When intact adsorbed HfCl4 on bare Si0.5Ge0.5(100), with buckled dimers (p(2×2)) (coverage 0.82 per nm²) is calculated with r²SCAN on r²SCAN+rVV10 geometries (remark: one random arrangement of the alloy), the shift of the vacuum level by the adsorbate (relative to the adsorbate-free surface) is 0.28 eV.